First-principles data

crystal & symmetry & method & ħω_p (Drude) [eV] \\
\hline
Rh1 Sb1 Sc1 & Pnma & r2SCAN, from the optical spectrum & 3.36 \\